Calculated properties

monoclinic Cd2Zn4STeSe4 [Cm, no. 8] / DFT-HSE06 / energy of mixing from Cd2Zn4STe5 and Cd2Zn4SSe5 in the Cm structure: 10.98 meV/atom